Calculated properties

a (010)-oriented Pb₄Se₂SnTe₃ surface in Imm2 (6.3 Å thin film) was studied in PBEsol, where its surface energy per unit area equals 0.17 J/m^2.